Formula, Space group, System, Method, Calculated widest gap near the Fermi level [eV], Calculated gap between filled and empty levels [eV], experimental value
AlGa2As3, "P3m1, No. 156", "+3% biaxial epitaxial strain on (0001), i.e. {111} referred to the cubic parent cell", hybrid DFT (HSE06), 0.990, 0.990, -
WS2, "P63/mmc, No. 194", "Sb dopant on a W site, 1 in every 8 substituted", PBE+D3(BJ), 0.314, 0.000, "undoped WS2 (2H, P63/mmc): band gap = 1.35 eV (bulk)"